Computed values

Mo(110) (clean surface), surface Mo atom (bonded to 10 Mo, and to O of the adsorbate; 0.1 Å above the adsorbate-free surface's top heavy atom; one of 2 alike) beside the adsorbed product of the step OMe* → O* + CH3* (earlier: OMe is adsorbed alone), coverage 0.89 × 10¹⁴ cm⁻² | PBEsol ΔSCF on r2SCAN+rVV10 geometries (remark: the product may have lower forms) | Mo 3d5/2 core-electron binding energy (CEBE) from EF on a scale anchored to one measured line 228.00 eV | ΔEB(Mo 3d5/2) relative to the substrate line 0.10 eV